First-principles data

We ran r2SCAN with semicore states on an In atom (bonded to 5 O at 2.05 to 2.31 Å) in non-crystalline In–Ga–Zn oxide with [In]:[Ga]:[Zn] = 4:1:1 (melt-quench model no. 2, without defects) (remark: such values missed their lab check, which had only other elements; a learned potential made the glass) and found that its quadrupole coupling C_Q of ¹¹⁵In is -186 MHz.